Simulation summary

Cd₂ZnSeSTe in Cm / Stillinger-Weber (force field) / shear modulus (Hill average) 29.32 GPa / Young's modulus (Hill average) 75.70 GPa / highest zone-centre vibration of the computed cell 392.4 cm⁻¹ / energy of mixing from Cd2ZnS2Te and Cd2ZnSe2Te in the P3m1 structure 0.991 meV/atom / Poisson's ratio (Hill average) 0.291 / longitudinal speed of sound in a polycrystal 4.262 km/s